| Compound | Case | Method | Remark | E$_{ads}$ before reaction (negative = bound) [eV] | net reaction energy including product desorption, relative to the separated reactants [eV] | Energy change from the separated reactants to the products as adsorbed, desorption not included [eV] | Product desorption energy [eV] | Overall reaction energy for the lowest-energy surface structure found, separated reactants to separated products [eV] |
|---|---|---|---|---|---|---|---|---|
| β-ZrF$_4$(100) with one extra ZrF$_4$ unit | ligand transfer F* + AlCl(CH3)2 → Cl* + AlF(CH3)2, which hands Cl to the added Zr atom (originally bonded to 6 F; already with 1 Cl in place of as many F), 1.54 nm² supercell | rev-vdW-DF2//r2SCAN+rVV10 | not checked against measurements | -1.37 | 0.26 | -1.18 | 1.44 | 0.06 |